Computed values

CsErTe2 (space group P63/mmc) by PBEsol, with HSE06's band energies -> acoustic phonons' share of the holes' resistance, to the nearest 5% 5 %, momentum relaxation time of holes 7 fs, hole mobility along c, where the crystal is tetragonal, trigonal or hexagonal 0.0 cm²/(V s), hole mobility from full matrix elements, along the best axis 29 cm²/(V s), size of the Seebeck coefficient with 10¹⁸ holes per cm³, by that model 570 μV/K, holes' density-of-states mass on HSE06's bands 2.37 mₑ
(100)-oriented Ruddlesden-Popper Sr3Hf2O7 surface (space group Cmc21) by DFT-r2SCAN -> surface energy 0.80 J/m²
(113)-oriented Sm2CdSb4 surface (space group P-4m2) by DFT-r2SCAN -> work function 4.32 eV
(011)-oriented Na3Cd11 surface (space group Immm) by r2SCAN+rVV10 -> surface energy 0.56 J/m²
RuMo2Se4 (space group P-1), temperature: 300 by DFT-HSE06 -> lattice thermal conductivity along c at 300 K by the Boltzmann equation in HSE06 9.11 W/(m K)
Cu2ZnSnTe2Se2 (space group C2) by DFT-r2SCAN -> formation energy -0.36 eV per atom
Al2Ge2O7 (space group C2/c) by DFT-r2SCAN -> electrons' distance to the next band at their edge 2.12 eV, holes' least distance to the next band, among the states near their edge 0.00 eV, hole mass in the lightest direction 3.58 mₑ, hole mass in the heaviest direction 12.03 mₑ, distance from the holes' edge to the other spin's 0.00 eV, holes' distance to the next band at their edge 0.16 eV
(010)-oriented Ca3CdO4 surface (space group Cmmm) by DFT-r2SCAN -> surface energy 0.78 J/m²
cadmium silicon phosphide (CdSiP2) (space group I-42d) by a thermal average over PBEsol's bands (fitted to HSE06's, with spin-orbit coupling) -> holes' conductivity mass on HSE06's bands 0.463 mₑ
PrRhIn (space group P-62m) by DFT-r2SCAN -> density 8.73 g/cm³, energy above competing phases 7 meV/atom, states at Fermi level 0.74 per eV per atom
8H-zinc sulfide (space group P63mc) by r2SCANh, of the electrons alone, at long wavelengths -> birefringence 0.008, refractive index 2.275; vs expt.: ZnS (phase not stated): refractive index 2.36 (optical region); ZnS (wurtzite, P63mc): size of the birefringence 0.02
RbAg2AsS4 (space group I-42m), (100) surface by r2SCAN+rVV10 -> surface energy 0.30 J/m²
Pb3CdSe4 (space group R-3m) by strained cells' levels (r2SCAN, without spin-orbit coupling) -> holes' deformation potential 3.6 eV
Ra2Y2O5 (space group Pbam) by DFT-r2SCAN -> electronic permittivity by r2SCAN 3.92
HfPdAu2 (space group Pmmn) by the Boltzmann equation for a metal (r2SCAN, scaled by Ziman's formula, with PBEsol's spin-orbit correction) -> phonon-limited resistivity at 77 K by Ziman's formula in r2SCAN, with any correction for spin-orbit coupling 4.00 μΩ cm
Ti3AlC (space group P4/mbm) by DFT-r2SCAN -> phonon-limited resistivity at 300 K along the best direction in r2SCAN 39.56 μΩ cm, ratio of the highest to the lowest resistivity by direction in r2SCAN 1.05, phonon-limited resistivity at 77 K by Ziman's formula in r2SCAN 4.62 μΩ cm, rise of the phonon-limited resistivity with temperature at 300 K in r2SCAN 0.393 % per K, Drude lifetime of the electrons at 300 K in r2SCAN 13.0 fs, plasma energy in r2SCAN 3.06 eV
BaZn(BO3)F (space group P-6) by r2SCAN+rVV10 -> bulk modulus 97 GPa
Zr5Sn3 (space group P63/mcm), wavelength: 1550, thickness: 10 by PBEsol, from the optical spectrum -> plasma energy of the free electrons 2.46 eV
La7Ir5 (space group C2/m) by DFT-r2SCAN -> formation energy -0.74 eV per atom
scheelite-type rubidium pertechnetate by DFT-r2SCAN -> bulk modulus 22 GPa
Ba2(CN2)Cl2 (space group C2/m) by DFT-HSE06 -> formation energy -1.70 eV per atom
(0001)-oriented Sb2Si2Te5 surface (space group P-3m1) by r2SCAN+D4 -> ionization energy 4.53 eV
antimony telluroiodide (SbTeI) (space group C2/m) by DFT-HSE06 -> calculated band gap 1.20 eV; vs expt.: SbTeI (phase not stated): optical gap 1.28 eV (in the basal plane, light polarised E perpendicular to c)
Nd5Sb3 (space group P63/mcm) by r2SCAN+rVV10 (remark: 4f moments left out) -> magnetic moment 0.00 μB per atom